transition-state theory on r2SCAN+rVV10 gives the reaction O-H* + Ru(EtCp)(dmpd) → O-Ru(EtCp)* + Hdmpd (Ru(EtCp)(dmpd) = (2,4-dimethylpentadienyl)(ethylcyclopentadienyl)ruthenium) at a full inhibitor layer of (dimethylamino)trimethylsilane (bound by SiMe3(NMe2) + H* → SiC3H9* + C2H7N; 2.8 per nm²) on amorphous SiO2 with 4.1 OH per nm² (1.45 nm² cell, gas at 10 Pa) (remark: not checked against measurements; from a constrained structure, not a true saddle; one patch of a glass that a learned potential made; the slab has a lower form; with estimated vibrations) a Arrhenius activation energy of the reaction from the adsorbed state (250 °C) of 2.66 eV, a log10 of the prefactor of the reaction from the adsorbed state in s⁻¹ (250 °C) of 13.4, a log10 of the rate constant of the reaction from the adsorbed state in s⁻¹ (250 °C) of -12.2, a log10 of the reverse rate constant in s⁻¹ (250 °C) of 8.0 and a log10 of the reaction probability per collision (250 °C) of -26.6.